Au4RhSc5 (space group P4/mmm, no. 123); r²SCAN; average DOS within approximately ±0.2 eV of the Fermi level: 0.634 states/eV per atom
InFe5 (space group Cmmm, no. 65); HISS (remark: doubtful: the run may have ended in a false, metastable or unconverged electronic or spin state); average DOS within approximately ±0.2 eV of the Fermi level: 0.365 states/eV per atom; spin polarisation in the vicinity of the Fermi level: -35.54 %; largest single-site spin moment (m_max): 3.237 Bohr magnetons